{"compound": "V3C2 (vanadium carbide)", "space_group": "Pnma", "method": "PBE", "energy of formation [eV/atom]": -0.51}
{"compound": "SnC7 (tin carbide)", "space_group": "P-43m", "method": "PBEsol", "elastic constant C44 [GPa]": 223.6, "Poisson's ratio (Hill average)": 0.208, "Vickers hardness (empirical estimate) [GPa]": 31.11, "longitudinal speed of sound in a polycrystal [km/s]": 10.28, "transverse speed of sound in a polycrystal [km/s]": 6.242, "elastic Debye temperature [K]": 1028}
{"compound": "cubic perovskite KPbCl3", "method": "SevenNet-l3i5 (machine-learned potential)", "shear modulus (Hill average) [GPa]": 8.48, "Young's modulus (Hill average) [GPa]": 22.40, "elastic constant C11 [GPa]": 48.74, "elastic constant C12 [GPa]": 7.02, "elastic constant C44 [GPa]": 4.16, "Poisson's ratio (Hill average)": 0.322}
{"compound": "ZrVSi2 (zirconium vanadium silicide)", "space_group": "Immm", "method": "PBEsol", "density of states within about 0.2 eV of the Fermi level [states/eV per atom]": 0.563, "mean Fermi velocity [10⁵ m/s]": 4.646}
{"compound": "PtAg2H2", "space_group": "Immm", "method": "PET-MAD-S 1.6 (machine-learned potential)", "volume [Å³/atom]": 11.9}
{"compound": "CdZnTe2 (cadmium zinc telluride)", "space_group": "R3m", "system": "uniaxial [11-20] strain of +2%, laterally clamped", "method": "PBE", "mean distance to the nearest neighbour [Å]": 2.736, "shortest distance from Te to its first shell of neighbours [Å]": 2.684, "longest distance from Te to its first shell of neighbours [Å]": 2.867}
{"compound": "Tl2ZnTiS4", "space_group": "C2/m", "method": "MACE-MPA-0 (machine-learned potential)", "energy of formation [eV/atom]": -0.74}
{"compound": "CaAl2Ge2 (calcium aluminum germanide)", "space_group": "P-3m1", "system": "uniaxially strained by +0.8% along [0001]", "method": "PBE", "density of states within about 0.2 eV of the Fermi level [states/eV per atom]": 0.106, "energy relative to the unstrained cell [meV/atom]": 0.311, "uniaxial stress, positive in tension [GPa]": 0.653}